First-principles data

Formula; Symmetry; Case; Method; Result
Pd8B3C; P422; with the lattice vectors of Co8B3C; HISS; N(E) within ~0.4 eV of EF 0.240 states/eV per atom
Zr4TiGa; P4/mmm; -; r²SCAN+rVV10+SOC; N(E) within ~0.4 eV of EF 1.142 states/eV per atom
CuCN2; Cmcm; on the lattice of NiCN2; DFT (PBEsol); N(E) within ~0.4 eV of EF 0.535 states/eV per atom
RhCu2Sn; C2/m; -; HSE06 hybrid DFT; N(E) within ~0.4 eV of EF 0.389 states/eV per atom
LuMnNiGe2; I-4m2; -; AM05; "N(E) within ~0.4 eV of EF 0.818 states/eV per atom; spin polarization around the Fermi energy -14.47 %; largest on-site spin moment 1.734 μB"
Fe3AlGe2; Cmmm; -; DFT (PBEsol); "N(E) within ~0.4 eV of EF 0.641 states/eV per atom; spin polarization around the Fermi energy -54.73 %; maximum phonon frequency at Γ (simulation cell) 387.0 cm⁻¹; largest on-site spin moment 1.503 μB"
LiMg2Ir3Ni3Ga3; Imm2; -; AM05; N(E) within ~0.4 eV of EF 0.341 states/eV per atom
In7N3Sb4; R3; -; DFT (PBEsol); "N(E) within ~0.4 eV of EF 0.221 states/eV per atom; isotropic shear modulus μ (Hill approximation) 24.42 GPa; Young's modulus (Voigt–Reuss–Hill average) 65.30 GPa; C11 104.6 GPa; C12 44.98 GPa; C13 46.48 GPa"